Simulation summary

orthorhombic Pt3S2 (Pmmm, #47) by r2SCAN+rVV10 => density 12.19 g/cm³, energy relative to competing phases 21 meV/atom, energy of cohesion 5.30 eV atom⁻¹, electronic density of states at the Fermi level N(EF) 0.24 per eV per atom
hexagonal BaSc2Sn3 (P6/mmm, #191) by r2SCAN meta-GGA => density 5.62 g/cm³, energy relative to competing phases 242 meV/atom, energy of cohesion 3.82 eV atom⁻¹, electronic density of states at the Fermi level N(EF) 0.55 per eV per atom
Sc3RhB2 (Pmmm) by r2SCAN meta-GGA => density 4.88 g/cm³, energy relative to competing phases 83 meV/atom, energy of cohesion 5.72 eV atom⁻¹, electronic density of states at the Fermi level N(EF) 0.37 per eV per atom
Cu2HfRuS5 (P1), no spin by r2SCAN+rVV10 => density 5.95 g/cm³, electronic density of states at the Fermi level N(EF) 0.433 per eV per atom